Relaxed structures from a DFT study of W on Si's site at the C core of the basal 30° Shockley partial in SiC (P63mc)

They can include metastable forms and reference structures, such as a clean host or a free molecule. Learned potentials proposed many of the starting structures, and made any amorphous part.

The defect in the dipole's cell (C448Si447W, charge +2), relaxed in r2SCAN:
896
Lattice="19.1785 -20.1684 -0.681 18.2296 20.1684 0.7312 0 0 12.3107" pbc="T T T"
Si 20.82 -2.202 0.134
C 15.381 -0.334 0.068
W 11.815 0.319 0.112
C 17.268 -17.957 0.188
Si 20.832 -17.332 0.194
C 20.885 -15.441 0.248
C 20.898 -5.353 0.242
Si 19.107 -4.732 0.228
C 19.054 -2.835 0.157
C 24.436 -2.798 0.188
Si 15.488 -2.23 0.188
Si 26.214 -2.15 0.207
C 15.551 -15.435 0.282
Si 19.112 -14.809 0.258
C 19.139 -12.914 0.289
C 24.496 -12.92 0.314
Si 15.585 -12.289 0.323
Si 20.923 -12.289 0.29
C 15.592 -10.405 0.323
C 20.931 -10.397 0.301
Si 17.37 -9.774 0.301
Si 22.712 -9.762 0.323
C 17.362 -7.881 0.283
C 22.706 -7.86 0.317
Si 15.583 -7.267 0.298
Si 20.919 -7.246 0.283
C 15.562 -5.379 0.27
Si 13.782 -4.769 0.312
Si 24.474 -4.699 0.279
C 13.732 -2.87 0.273
C 13.805 -12.905 0.363
Si 26.283 -12.3 0.36
C 10.257 -10.392 0.427
C 26.286 -10.398 0.383
Si 12.036 -9.777 0.375
Si 28.069 -9.765 0.448
C 12.033 -7.894 0.357
Si 10.254 -7.287 0.417
Si 26.284 -7.213 0.39
C 10.251 -5.408 0.427
C 26.281 -5.299 0.358
Si 10.239 -2.366 0.441
C 10.215 -0.511 0.446
C 28.066 -7.853 0.474
Si 8.474 -4.794 0.508
Si 29.895 -4.702 0.538
C 31.672 -5.348 0.592
C 8.477 -2.912 0.565
C 29.937 -2.8 0.594
C 3.224 -2.842 0.667
Si 5.003 -2.22 0.655
Si 31.754 -2.194 0.683
C 5.088 -0.324 0.748
Si 8.586 0.282 0.742
C 31.875 -0.298 0.828
Si 3.329 0.314 0.774
Si 35.42 0.321 0.833
Si 30.148 0.352 0.896
C 3.424 2.204 0.874
Si 7.019 2.811 0.947
C 8.814 2.146 1.005
C 30.203 2.243 1.02
Si 33.741 2.846 0.956
C 7.077 4.701 0.997
Si 5.29 5.348 0.966
Si 28.487 2.973 1.142
Si 10.685 5.309 1.121
Si 32.019 5.376 1.067
C 10.687 7.217 1.121
C 28.488 4.823 1.163
Si 26.708 5.424 1.243
C 26.707 7.297 1.233
Si 12.47 7.859 1.202
Si 28.487 7.905 1.173
C 12.463 9.756 1.212
Si 24.925 10.4 1.229
C 24.929 12.281 1.225
Si 12.473 12.924 1.244
C 24.996 2.255 1.322
C 12.493 4.694 1.25
C 23.182 4.754 1.324
Si 16.079 5.353 1.322
Si 21.403 5.376 1.342
C 16.052 7.246 1.279
C 21.383 7.266 1.309
Si 17.828 7.879 1.302
Si 23.153 7.899 1.285
C 17.817 9.766 1.291
C 23.149 9.777 1.267
Si 14.248 10.392 1.258
Si 19.596 10.401 1.292
C 14.252 12.293 1.279
C 19.603 12.294 1.3
Si 17.827 12.916 1.307
Si 23.158 12.91 1.271
C 17.852 14.806 1.338
C 23.176 14.794 1.303
Si 16.081 15.438 1.336
Si 21.41 15.433 1.338
C 14.341 2.184 1.417
C 19.706 2.215 1.428
Si 12.54 2.816 1.385
Si 17.919 2.838 1.424
Si 23.219 2.87 1.375
C 17.865 4.725 1.355
C 16.131 17.335 1.396
Si 17.922 17.964 1.415
C 23.348 -0.298 1.534
Si 19.81 0.32 1.533
Si 25.07 0.361 1.452
C 18 19.859 1.493
C 18.059 -0.324 1.568
Si 14.503 0.289 1.616
C 19.929 -17.959 1.719
Si 18.166 -17.328 1.736
C 16.394 -2.85 1.727
C 21.733 -2.823 1.695
Si 18.153 -2.214 1.683
Si 23.502 -2.185 1.692
C 18.213 -15.44 1.791
Si 16.446 -14.805 1.821
Si 21.785 -14.811 1.797
C 21.815 -12.913 1.828
Si 18.251 -12.291 1.833
C 18.26 -10.403 1.838
Si 20.038 -9.769 1.837
C 14.699 -7.889 1.847
C 20.032 -7.872 1.824
Si 18.249 -7.257 1.816
C 18.228 -5.367 1.779
C 23.583 -5.333 1.819
Si 16.444 -4.747 1.791
Si 21.783 -4.72 1.775
C 27.204 -2.725 1.82
Si 12.849 -2.292 1.842
C 12.759 -0.408 1.783
C 16.47 -12.914 1.852
Si 12.924 -12.277 1.912
Si 23.601 -12.29 1.851
C 12.927 -10.401 1.905
C 23.608 -10.393 1.868
Si 14.705 -9.778 1.866
Si 25.391 -9.758 1.913
C 25.387 -7.846 1.919
Si 12.919 -7.282 1.885
Si 23.597 -7.231 1.86
C 12.906 -5.398 1.872
Si 27.19 -4.662 1.903
Si 9.364 -9.777 1.975
C 9.362 -7.9 1.962
Si 7.587 -7.28 2.026
Si 28.965 -7.225 2.03
C 28.975 -5.317 2.046
Si 11.126 -4.796 1.964
C 11.096 -2.895 1.994
C 7.595 -5.404 2.053
Si 5.833 -4.752 2.112
Si 7.642 -2.257 2.144
Si 29.045 -2.17 2.132
Si 32.582 -4.723 2.155
C 5.866 -2.858 2.175
C 32.63 -2.824 2.22
Si 2.348 -2.208 2.217
Si 34.432 -2.202 2.261
C 7.745 -0.358 2.269
C 2.422 -0.312 2.293
Si 0.666 0.32 2.313
Si 5.98 0.297 2.31
C 29.253 -0.291 2.428
C 34.518 -0.306 2.36
Si 32.765 0.331 2.392
Si 27.622 0.55 2.407
Si 4.329 2.829 2.434
C 6.106 2.185 2.454
C 32.845 2.219 2.49
C 4.386 4.72 2.489
Si 9.764 2.74 2.627
Si 31.099 2.866 2.56
C 9.787 4.651 2.626
C 31.124 4.75 2.611
Si 7.991 5.318 2.561
C 8.005 7.227 2.583
C 27.613 2.364 2.703
Si 29.371 5.419 2.693
C 29.375 7.293 2.703
Si 9.789 7.855 2.651
C 9.786 9.759 2.677
Si 11.568 10.395 2.742
Si 25.844 2.926 2.83
C 25.826 4.792 2.801
Si 13.399 5.338 2.798
Si 24.051 5.401 2.847
C 13.374 7.234 2.755
C 18.721 7.256 2.847
C 24.042 7.282 2.822
Si 15.155 7.87 2.806
Si 20.493 7.887 2.845
Si 25.816 7.905 2.779
C 15.143 9.761 2.803
C 20.485 9.771 2.829
C 25.814 9.777 2.76
Si 16.926 10.396 2.827
Si 22.261 10.404 2.81
C 11.569 12.303 2.768
C 16.931 12.292 2.841
C 22.268 12.292 2.812
Si 15.153 12.916 2.828
Si 20.495 12.916 2.84
C 11.601 2.121 2.883
C 22.358 2.23 2.934
C 15.192 4.713 2.861
C 20.528 4.736 2.893
Si 18.746 5.363 2.887
C 15.178 14.809 2.859
C 20.517 14.803 2.871
Si 18.749 15.437 2.887
C 18.795 17.331 2.944
C 26.055 -0.25 3.01
C 17.043 2.204 2.973
Si 15.248 2.827 2.951
Si 20.577 2.85 2.953
C 15.436 -0.343 3.139
C 20.707 -0.312 3.094
Si 17.173 0.309 3.092
Si 22.45 0.337 3.052
C 19.055 -2.836 3.236
Si 20.819 -2.201 3.213
C 17.268 -17.957 3.265
Si 20.829 -17.33 3.272
C 20.883 -15.44 3.326
Si 19.11 -14.808 3.336
C 15.574 -5.387 3.347
C 20.899 -5.354 3.321
Si 19.108 -4.733 3.307
C 13.768 -2.895 3.35
C 24.449 -2.788 3.265
Si 15.51 -2.235 3.263
Si 26.234 -2.13 3.288
Si 11.794 0.233 3.317
C 15.551 -15.435 3.359
C 13.805 -12.906 3.44
C 19.139 -12.913 3.367
C 24.497 -12.92 3.391
Si 15.586 -12.291 3.399
Si 20.923 -12.289 3.368
C 15.594 -10.408 3.399
C 20.931 -10.397 3.379
Si 17.371 -9.776 3.378
Si 22.712 -9.763 3.401
C 12.034 -7.901 3.435
C 17.366 -7.884 3.36
C 22.706 -7.861 3.395
Si 15.589 -7.272 3.376
Si 20.919 -7.246 3.362
C 26.282 -5.299 3.434
Si 13.796 -4.783 3.392
Si 24.478 -4.693 3.356
C 10.255 -10.393 3.505
C 26.286 -10.4 3.46
Si 12.037 -9.781 3.452
Si 28.069 -9.766 3.526
Si 10.251 -7.301 3.491
Si 26.284 -7.213 3.467
C 10.246 -5.433 3.501
C 28.066 -7.853 3.551
Si 8.476 -4.797 3.591
Si 29.894 -4.702 3.619
Si 10.232 -2.335 3.611
C 31.672 -5.348 3.67
C 8.475 -2.92 3.657
C 3.214 -2.844 3.742
C 29.933 -2.799 3.682
Si 4.989 -2.221 3.731
Si 31.749 -2.19 3.765
C 5.058 -0.325 3.816
Si 3.312 0.315 3.845
C 31.854 -0.293 3.919
Si 8.581 0.262 3.872
Si 35.422 0.322 3.91
Si 30.109 0.361 3.99
C 3.418 2.205 3.952
Si 7.025 2.808 4.029
Si 33.741 2.847 4.034
Si 5.293 5.348 4.043
C 8.807 2.139 4.092
C 30.205 2.242 4.103
C 7.078 4.699 4.076
Si 32.02 5.376 4.144
Si 7.107 7.864 4.117
C 10.216 -0.515 4.161
Si 28.482 2.934 4.227
C 28.484 4.801 4.244
Si 10.697 5.303 4.195
C 10.69 7.215 4.197
C 12.502 4.686 4.319
Si 26.71 5.418 4.321
C 26.708 7.293 4.311
Si 12.471 7.858 4.279
Si 28.486 7.905 4.251
C 12.464 9.757 4.289
C 23.148 9.776 4.344
Si 14.249 10.392 4.336
Si 24.925 10.399 4.307
C 24.928 12.28 4.303
Si 12.472 12.924 4.322
Si 23.157 12.908 4.348
C 24.998 2.263 4.396
Si 12.544 2.795 4.419
C 17.866 4.726 4.433
C 23.181 4.754 4.401
Si 16.08 5.353 4.401
Si 21.403 5.376 4.42
C 16.052 7.247 4.356
C 21.383 7.265 4.387
Si 17.829 7.879 4.379
Si 23.152 7.898 4.362
C 17.818 9.766 4.368
Si 19.596 10.401 4.37
C 14.253 12.293 4.357
C 19.603 12.293 4.378
Si 17.828 12.916 4.385
C 17.852 14.806 4.416
C 23.172 14.792 4.378
Si 16.082 15.438 4.413
Si 21.407 15.431 4.415
Si 25.11 0.378 4.513
C 14.363 2.188 4.487
C 19.709 2.215 4.507
Si 17.922 2.838 4.503
Si 23.22 2.87 4.451
C 16.131 17.334 4.473
Si 17.922 17.964 4.493
C 23.37 -0.289 4.6
Si 19.81 0.321 4.617
C 18 19.859 4.572
C 12.864 -0.378 4.747
C 18.062 -0.322 4.654
Si 14.554 0.293 4.657
C 19.928 -17.959 4.797
Si 18.165 -17.329 4.814
C 16.4 -2.85 4.81
C 21.737 -2.819 4.771
Si 18.157 -2.213 4.764
Si 23.507 -2.178 4.766
C 18.213 -15.44 4.869
Si 16.446 -14.805 4.899
Si 21.785 -14.809 4.875
C 16.469 -12.914 4.931
C 21.815 -12.912 4.905
Si 18.251 -12.291 4.911
Si 23.603 -12.292 4.928
C 18.26 -10.403 4.917
C 23.609 -10.394 4.946
Si 14.709 -9.783 4.944
Si 20.039 -9.769 4.915
C 14.708 -7.9 4.924
C 20.032 -7.873 4.902
Si 18.25 -7.257 4.894
Si 23.597 -7.231 4.937
C 12.932 -5.433 4.947
C 18.23 -5.368 4.858
C 23.584 -5.334 4.894
Si 16.447 -4.747 4.871
Si 21.785 -4.718 4.852
C 27.197 -2.732 4.9
Si 12.884 -2.279 4.884
Si 12.925 -12.277 4.99
C 12.929 -10.402 4.984
Si 25.392 -9.759 4.99
C 9.362 -7.901 5.042
C 25.388 -7.846 4.996
Si 12.932 -7.299 4.962
Si 11.158 -4.852 5.021
Si 27.189 -4.663 4.981
C 11.175 -3.02 5.024
Si 9.363 -9.778 5.054
Si 7.587 -7.282 5.104
Si 28.965 -7.226 5.108
C 7.59 -5.407 5.131
C 28.973 -5.32 5.124
Si 5.827 -4.757 5.188
Si 32.584 -4.724 5.232
C 5.842 -2.869 5.25
Si 7.601 -2.253 5.212
Si 29.022 -2.157 5.212
C 32.634 -2.826 5.296
Si 2.348 -2.208 5.297
Si 34.434 -2.202 5.338
C 7.612 -0.358 5.321
C 2.424 -0.312 5.376
C 34.523 -0.306 5.435
Si 0.666 0.319 5.395
Si 5.921 0.303 5.382
C 29.161 -0.264 5.495
Si 32.773 0.333 5.463
C 6.096 2.19 5.53
Si 4.326 2.834 5.512
C 32.847 2.22 5.568
Si 31.101 2.868 5.635
C 4.384 4.723 5.566
Si 7.999 5.315 5.635
Si 9.796 2.743 5.687
C 9.796 4.655 5.7
C 31.126 4.751 5.689
C 8.007 7.225 5.661
Si 9.79 7.854 5.727
C 27.592 2.365 5.78
Si 29.373 5.421 5.763
C 13.374 7.234 5.831
C 29.376 7.294 5.778
C 9.786 9.758 5.754
C 25.814 9.776 5.837
Si 11.568 10.395 5.819
C 11.569 12.302 5.846
C 10.252 -0.523 5.915
C 11.642 2.152 5.941
Si 25.832 2.932 5.908
C 15.192 4.715 5.94
C 25.822 4.796 5.88
Si 13.397 5.335 5.869
Si 24.048 5.403 5.925
C 18.721 7.256 5.926
C 24.041 7.283 5.9
Si 15.155 7.87 5.884
Si 20.493 7.887 5.923
Si 25.815 7.904 5.855
C 15.143 9.761 5.881
C 20.485 9.771 5.907
Si 16.926 10.396 5.905
Si 22.261 10.404 5.888
C 16.932 12.292 5.919
C 22.268 12.292 5.891
Si 15.153 12.916 5.906
Si 20.495 12.916 5.918
C 15.178 14.808 5.937
C 20.516 14.803 5.949
C 22.361 2.23 6.012
Si 15.247 2.828 6.02
Si 20.578 2.85 6.032
C 20.528 4.736 5.971
Si 18.746 5.363 5.965
Si 18.749 15.437 5.965
C 18.794 17.331 6.023
C 25.968 -0.282 6.077
Si 22.459 0.338 6.124
Si 27.604 0.553 6.081
C 17.043 2.206 6.052
C 15.426 -0.335 6.225
C 20.714 -0.312 6.172
Si 11.883 0.262 6.177
Si 17.166 0.311 6.178
C 17.267 -17.957 6.344
C 19.058 -2.835 6.316
C 24.436 -2.798 6.344
Si 15.508 -2.227 6.342
Si 20.822 -2.201 6.292
Si 20.83 -17.33 6.35
C 15.551 -15.435 6.438
C 20.884 -15.441 6.403
Si 19.111 -14.808 6.413
C 19.139 -12.914 6.445
Si 20.923 -12.289 6.446
C 17.365 -7.883 6.439
Si 20.919 -7.246 6.439
C 15.571 -5.383 6.426
C 20.9 -5.353 6.398
Si 19.109 -4.732 6.385
Si 24.474 -4.699 6.434
C 13.762 -2.877 6.424
Si 26.214 -2.15 6.363
C 13.805 -12.906 6.519
C 24.5 -12.924 6.468
Si 15.586 -12.29 6.479
C 15.593 -10.408 6.48
C 20.931 -10.398 6.457
C 26.287 -10.4 6.537
Si 12.037 -9.782 6.531
Si 17.371 -9.776 6.457
Si 22.713 -9.762 6.478
C 12.033 -7.902 6.512
C 22.707 -7.86 6.472
Si 15.587 -7.269 6.453
Si 26.284 -7.213 6.545
C 26.281 -5.299 6.513
Si 13.793 -4.772 6.464
Si 10.258 -2.335 6.493
C 10.256 -10.395 6.584
Si 28.069 -9.766 6.603
C 28.066 -7.853 6.629
Si 10.252 -7.298 6.572
C 10.249 -5.43 6.573
C 31.672 -5.348 6.747
Si 8.481 -4.79 6.656
Si 29.895 -4.702 6.693
C 8.491 -2.909 6.7
C 29.937 -2.8 6.75
C 3.216 -2.844 6.823
Si 4.991 -2.221 6.811
Si 31.754 -2.194 6.838
Si 8.666 0.241 6.769
C 5.059 -0.326 6.91
Si 3.314 0.315 6.935
C 31.875 -0.297 6.983
Si 35.419 0.322 6.99
C 3.42 2.205 7.03
Si 30.148 0.352 7.051
C 8.849 2.114 7.147
Si 7.045 2.79 7.095
Si 33.741 2.847 7.112
Si 5.298 5.341 7.119
C 30.203 2.243 7.175
C 7.088 4.687 7.15
Si 32.019 5.376 7.223
Si 7.108 7.864 7.193
Si 28.487 2.973 7.298
C 28.488 4.823 7.319
Si 10.697 5.307 7.27
C 10.689 7.218 7.276
Si 28.486 7.903 7.329
C 12.501 4.696 7.399
Si 26.708 5.423 7.398
C 16.052 7.248 7.435
C 26.707 7.296 7.389
Si 12.471 7.86 7.354
Si 23.152 7.899 7.441
C 12.464 9.757 7.367
C 17.818 9.767 7.446
C 23.148 9.776 7.422
Si 14.249 10.393 7.413
Si 19.596 10.401 7.448
Si 24.925 10.398 7.385
C 14.253 12.293 7.434
C 24.928 12.279 7.381
Si 12.473 12.924 7.399
Si 23.157 12.908 7.427
C 24.996 2.255 7.478
Si 12.54 2.808 7.477
Si 23.218 2.87 7.532
C 17.865 4.726 7.512
C 23.181 4.754 7.48
Si 16.079 5.353 7.477
Si 21.402 5.376 7.499
C 21.383 7.265 7.465
Si 17.828 7.879 7.457
C 19.603 12.293 7.456
Si 17.828 12.916 7.463
C 17.852 14.806 7.494
C 23.172 14.791 7.459
Si 16.081 15.438 7.491
Si 21.408 15.431 7.494
Si 25.07 0.361 7.608
C 14.352 2.193 7.563
C 19.707 2.215 7.586
Si 17.92 2.839 7.58
C 16.13 17.334 7.552
Si 17.921 17.964 7.572
C 18.062 -0.322 7.733
C 23.349 -0.297 7.691
Si 14.492 0.3 7.719
Si 19.811 0.321 7.695
C 17.999 19.859 7.652
Si 18.155 -2.213 7.843
Si 23.503 -2.185 7.849
C 12.741 -0.358 7.776
C 19.929 -17.959 7.875
Si 18.166 -17.328 7.892
C 18.213 -15.44 7.947
C 18.228 -5.366 7.936
Si 16.445 -4.745 7.947
Si 21.783 -4.72 7.931
C 16.397 -2.848 7.889
C 21.734 -2.822 7.853
Si 12.847 -2.252 7.942
Si 16.447 -14.805 7.977
Si 21.788 -14.813 7.951
C 16.47 -12.914 8.009
C 21.816 -12.915 7.982
Si 18.251 -12.291 7.989
Si 23.603 -12.292 8.004
C 18.26 -10.403 7.995
C 23.609 -10.394 8.023
Si 14.705 -9.777 8.021
Si 20.039 -9.769 7.993
C 14.699 -7.889 8.001
C 20.032 -7.872 7.98
Si 12.919 -7.281 8.037
Si 18.249 -7.256 7.972
Si 23.597 -7.231 8.016
C 12.907 -5.399 8.019
C 23.583 -5.333 7.975
C 27.204 -2.725 7.975
Si 12.924 -12.277 8.069
C 12.928 -10.401 8.062
Si 9.364 -9.776 8.132
Si 25.391 -9.758 8.067
C 9.362 -7.9 8.12
C 25.387 -7.846 8.074
Si 11.13 -4.789 8.083
Si 27.19 -4.662 8.059
C 11.104 -2.892 8.07
Si 7.588 -7.278 8.18
Si 28.966 -7.225 8.185
C 7.597 -5.402 8.203
C 28.975 -5.317 8.201
Si 5.836 -4.751 8.263
Si 32.582 -4.723 8.31
C 5.87 -2.858 8.321
Si 7.651 -2.257 8.274
Si 29.044 -2.17 8.287
C 32.63 -2.824 8.376
Si 2.349 -2.208 8.375
Si 34.432 -2.202 8.418
C 7.781 -0.363 8.354
Si 6.004 0.293 8.436
C 2.422 -0.313 8.457
C 34.517 -0.306 8.517
Si 0.667 0.319 8.474
Si 32.764 0.331 8.548
C 29.252 -0.291 8.583
Si 27.622 0.55 8.565
C 6.119 2.18 8.601
C 32.844 2.219 8.646
Si 4.337 2.825 8.585
C 4.39 4.716 8.641
Si 31.099 2.866 8.716
Si 7.995 5.317 8.711
C 8.005 7.227 8.738
Si 9.781 2.743 8.758
C 9.79 4.655 8.775
C 31.124 4.75 8.767
Si 29.371 5.419 8.849
Si 9.789 7.857 8.803
C 9.786 9.76 8.831
C 27.613 2.363 8.859
Si 13.397 5.345 8.941
C 13.374 7.239 8.909
C 29.375 7.293 8.859
Si 25.816 7.905 8.934
C 25.815 9.777 8.916
Si 11.568 10.396 8.897
C 11.569 12.303 8.924
C 11.626 2.167 9.01
Si 25.844 2.926 8.986
C 15.188 4.716 9.018
C 20.527 4.736 9.049
C 25.826 4.792 8.956
Si 18.745 5.364 9.043
Si 24.051 5.401 9.002
C 18.72 7.256 9.004
C 24.042 7.283 8.977
Si 15.155 7.872 8.962
Si 20.493 7.887 9.001
C 15.144 9.762 8.959
C 20.485 9.771 8.985
Si 16.926 10.397 8.982
Si 22.261 10.404 8.966
C 16.931 12.293 8.997
C 22.268 12.292 8.969
Si 15.153 12.916 8.983
Si 20.495 12.916 8.996
C 15.177 14.809 9.015
C 20.517 14.803 9.028
Si 18.749 15.437 9.043
C 17.034 2.205 9.13
C 22.357 2.23 9.09
Si 15.24 2.829 9.094
Si 20.576 2.85 9.11
C 18.795 17.331 9.101
C 26.055 -0.25 9.166
Si 11.812 0.293 9.241
Si 17.151 0.31 9.247
Si 22.45 0.337 9.21
C 15.394 -0.336 9.284
C 20.706 -0.312 9.253
C 17.268 -17.957 9.421
Si 20.834 -17.333 9.426
C 19.053 -2.835 9.395
C 24.449 -2.788 9.42
Si 15.493 -2.23 9.413
Si 20.818 -2.201 9.371
Si 26.235 -2.13 9.444
C 15.551 -15.435 9.515
C 20.886 -15.442 9.48
Si 19.112 -14.809 9.49
C 19.14 -12.914 9.522
C 24.496 -12.92 9.546
Si 20.924 -12.289 9.523
C 20.931 -10.398 9.535
Si 17.37 -9.774 9.534
C 17.363 -7.881 9.516
Si 15.584 -7.267 9.53
Si 20.918 -7.246 9.517
C 15.564 -5.38 9.501
C 20.898 -5.353 9.477
Si 13.784 -4.771 9.536
Si 19.107 -4.732 9.464
Si 24.479 -4.693 9.511
C 13.74 -2.874 9.485
C 13.806 -12.905 9.596
Si 15.586 -12.289 9.556
Si 26.284 -12.3 9.589
C 15.592 -10.405 9.556
C 26.286 -10.398 9.615
Si 12.036 -9.777 9.608
Si 22.712 -9.763 9.555
C 12.033 -7.894 9.589
C 22.706 -7.861 9.55
Si 10.254 -7.286 9.643
Si 26.284 -7.213 9.622
C 10.251 -5.409 9.645
C 26.283 -5.3 9.589
C 10.237 -0.499 9.629
C 10.256 -10.391 9.662
Si 28.069 -9.765 9.68
C 28.067 -7.853 9.706
Si 8.475 -4.79 9.738
Si 10.235 -2.331 9.653
C 31.671 -5.348 9.825
Si 29.894 -4.702 9.774
C 8.48 -2.914 9.794
C 29.933 -2.799 9.837
C 3.225 -2.842 9.897
Si 5.006 -2.221 9.882
Si 31.748 -2.19 9.921
C 5.098 -0.325 9.965
Si 3.335 0.313 10
Si 8.633 0.276 9.971
C 31.853 -0.293 10.074
Si 35.422 0.322 10.067
Si 30.108 0.362 10.146
C 3.428 2.203 10.105
C 8.821 2.15 10.234
Si 7.029 2.809 10.174
Si 33.742 2.847 10.189
C 7.078 4.7 10.228
Si 5.293 5.347 10.196
C 30.204 2.242 10.258
Si 10.688 5.314 10.345
Si 32.02 5.376 10.3
Si 28.481 2.934 10.383
C 28.484 4.801 10.4
C 10.687 7.221 10.352
Si 12.471 7.86 10.433
Si 28.486 7.907 10.406
C 12.464 9.757 10.445
Si 12.534 2.835 10.528
C 12.497 4.709 10.473
Si 26.71 5.418 10.476
C 16.05 7.247 10.513
C 21.383 7.266 10.542
C 26.708 7.294 10.466
Si 17.828 7.879 10.535
Si 23.153 7.899 10.518
C 17.817 9.766 10.524
C 23.149 9.777 10.5
Si 14.249 10.393 10.491
Si 19.596 10.401 10.525
Si 24.926 10.401 10.462
C 14.252 12.293 10.512
C 19.603 12.293 10.534
C 24.929 12.282 10.458
Si 12.472 12.924 10.477
Si 17.828 12.916 10.541
Si 23.158 12.91 10.503
C 23.176 14.795 10.534
C 14.335 2.193 10.644
C 24.998 2.263 10.552
Si 23.22 2.87 10.607
C 17.863 4.725 10.59
C 23.181 4.755 10.557
Si 16.076 5.352 10.555
Si 21.403 5.376 10.575
C 17.853 14.806 10.572
Si 16.082 15.438 10.569
Si 21.411 15.433 10.57
C 16.132 17.334 10.629
Si 17.923 17.964 10.65
Si 25.11 0.378 10.668
C 19.703 2.215 10.663
Si 17.915 2.838 10.658
C 18.001 19.859 10.73
C 12.765 -0.4 10.832
C 18.044 -0.323 10.808
C 23.37 -0.289 10.755
Si 14.514 0.301 10.802
Si 19.8 0.32 10.772
C 21.737 -2.82 10.927
Si 18.146 -2.213 10.919
Si 23.508 -2.178 10.922
C 19.932 -17.96 10.952
Si 18.167 -17.329 10.969
C 18.214 -15.44 11.024
Si 21.786 -14.811 11.03
Si 18.247 -7.256 11.049
C 18.223 -5.365 11.013
C 23.584 -5.334 11.05
Si 16.438 -4.744 11.025
Si 21.785 -4.718 11.008
C 16.383 -2.846 10.964
Si 12.845 -2.302 11.027
Si 16.447 -14.805 11.054
C 16.47 -12.913 11.086
C 21.815 -12.913 11.06
Si 12.924 -12.275 11.145
Si 18.251 -12.291 11.066
Si 23.602 -12.29 11.083
C 12.927 -10.398 11.139
C 18.259 -10.402 11.072
C 23.608 -10.393 11.101
Si 14.705 -9.777 11.099
Si 20.038 -9.769 11.07
Si 25.391 -9.758 11.145
C 14.701 -7.89 11.079
C 20.03 -7.872 11.057
Si 12.923 -7.283 11.116
Si 23.597 -7.231 11.092
C 12.912 -5.403 11.099
Si 27.189 -4.664 11.137
C 27.197 -2.732 11.056
Si 9.365 -9.771 11.209
C 9.366 -7.89 11.197
C 25.388 -7.845 11.151
Si 11.133 -4.813 11.174
C 11.113 -2.941 11.183
Si 7.588 -7.278 11.258
Si 28.965 -7.226 11.263
C 7.595 -5.403 11.284
C 28.973 -5.319 11.28
Si 5.833 -4.752 11.343
Si 32.583 -4.724 11.387
C 5.864 -2.86 11.405
Si 7.633 -2.252 11.363
Si 29.022 -2.157 11.368
C 32.634 -2.826 11.451
Si 2.356 -2.208 11.451
Si 34.434 -2.202 11.493
C 7.713 -0.352 11.477
C 2.438 -0.312 11.528
Si 0.674 0.318 11.548
Si 5.973 0.3 11.529
C 34.522 -0.306 11.59
Si 32.773 0.333 11.618
C 29.161 -0.263 11.65
C 6.108 2.189 11.681
C 32.847 2.22 11.723
Si 4.331 2.83 11.665
C 4.387 4.721 11.72
Si 9.723 2.788 11.835
Si 31.101 2.868 11.791
C 31.125 4.751 11.844
Si 7.981 5.332 11.79
C 8 7.235 11.816
C 27.591 2.366 11.935
C 9.773 4.68 11.855
Si 29.373 5.422 11.919
C 29.376 7.295 11.933
Si 9.787 7.857 11.883
C 9.785 9.76 11.91
C 25.822 4.796 12.036
Si 13.394 5.337 12.025
C 13.372 7.233 11.99
Si 15.154 7.87 12.04
Si 25.817 7.906 12.011
C 15.143 9.761 12.037
C 25.816 9.78 11.992
Si 11.568 10.396 11.975
Si 22.262 10.405 12.043
C 11.569 12.302 12.002
C 22.268 12.293 12.046
C 11.578 2.263 12.083
Si 25.832 2.933 12.063
C 15.186 4.712 12.097
C 20.528 4.736 12.126
Si 18.746 5.363 12.12
Si 24.049 5.404 12.08
C 18.721 7.256 12.081
C 24.042 7.285 12.055
Si 20.493 7.887 12.078
C 20.486 9.772 12.063
Si 16.925 10.396 12.06
C 16.931 12.292 12.074
Si 15.153 12.916 12.061
Si 20.496 12.917 12.073
C 15.178 14.808 12.092
C 20.519 14.804 12.104
Si 18.751 15.437 12.12
C 25.968 -0.282 12.231
Si 27.604 0.553 12.239
C 17.03 2.204 12.209
C 22.36 2.23 12.166
Si 15.235 2.827 12.179
Si 20.577 2.849 12.186
C 18.799 17.332 12.178
C 20.711 -0.312 12.323
Si 17.145 0.309 12.331
Si 22.457 0.337 12.277
